NiVF₆ (space group P1̄, No. 2) | r2SCAN+U | effective mass of holes at an angle of 18° to [11̄1̄] 14 m_0 | effective hole mass along a direction 18° from the a axis 20 m_0 | effective mass of holes at an angle of 10° to [011̄] 36 m_0
C₃H₆N₁₀O (space group P2₁/c, No. 14) | r2SCAN+rVV10 shifted to the HSE06 gap | index of refraction at 26° to the a-axis for a wavelength of 589 nm 1.66 | index of refraction for b-polarized light (589 nm) 1.94 | refractive index at 22° from [001] at a wavelength of 589 nm 2.65
CuPd₂Te₄ (space group C2/m, No. 12) | DFT (r2SCAN) | density of states at the Fermi energy 0.57 per eV per atom
LaPd₄Sb (space group Cmmm, No. 65) | DFT (r2SCAN) | stiffness coefficient c11 173 GPa | stiffness coefficient c12 102 GPa | stiffness coefficient c13 89.8 GPa | stiffness coefficient c22 200 GPa | stiffness coefficient c23 103 GPa | stiffness coefficient c33 198 GPa
C₁₂H₁₃ClN₂O (space group Pmn2₁, No. 31) | r2SCAN+rVV10 | energy above hull (E_hull) 173 meV/atom | cohesive energy Ec 4.89 eV per atom | theoretical density 1.37 g cm⁻³
LaPuO2Br2 (space group P4mm) | r2SCAN+rVV10 | magnitude of CQ(O) 0.784 MHz | O NQR frequency ν_NQR (highest line) 0.229 MHz
GaVO₄ (space group Pnc2, No. 30) | DFT (r2SCAN) | band gap pressure coefficient 1.8 meV/GPa | computed volume deformation potential of the band gap aV -0.35 eV | computed dE_g^dir/d ln V -0.63 eV | bulk modulus 198 GPa
Tl₃YSc₂Te₆ (space group C2/m, No. 12) | r2SCAN+rVV10 | a-axis electron effective mass 0.56 m_0 | electron effective mass along b 0.65 m_0 | electron effective mass perpendicular to the ab plane 23 m_0
CaCu2Sn2 (space group C2/m) | DFT (r2SCAN) | C_abs/V of a small sphere in water (400–700 nm) 14 μm²/μm³ | C_abs/V of a small sphere in water (700–1350 nm) 7.8 μm²/μm³
K2EuBe2F8 (space group R-3m) | r2SCAN with spin–orbit coupling | spin magnetisation 0.48 T
TiCu2 (space group I4/mmm) | DFT (r2SCAN) | dNN(Cu–Cu) 2.53 Å | NN Ti–Cu separation 2.62 Å
Ba₂GdTaO₆ (space group C2/m, No. 12) | r2SCAN shifted to the HSE06 gap | index of refraction for b-polarized light (589 nm) 2.05 | refractive index at 589 nm for light polarized almost perpendicular to the bc plane 2.05 | refractive index at 4° from [001] at a wavelength of 589 nm 2.06
WMo₃Cr₄ (space group Pmmm, No. 47) | DFT (r2SCAN) | net magnetization 0.1 μB/atom
CoNb₂O₆ (space group C2/m, No. 12) | r2SCAN+U (remark: Some of its fitted couplings may be false, so none of these values can be relied on) | mean atomic spin moment of cobalt including its induced spin density 3 μ_B
Ta₂Ru₃Pt₂ (space group C2/m, No. 12) | DFT (r2SCAN) | E_f -0.5 eV per atom
Ca₂Ru₂Ge₂C (space group C2/m, No. 12) | DFT (r2SCAN) | C_abs/V of a small sphere in water (400–700 nm) 15 μm²/μm³ | C_abs/V of a small sphere in water (700–1350 nm) 6.8 μm²/μm³